DFT results

Crystal, System, Theory, "ρ₀ × λ, isotropic constant electron mean free path [×10⁻¹⁶ Ω m²]"
LuRh2 Laves phase, r2SCAN lattice parameters and atomic positions, HSE06, 15.0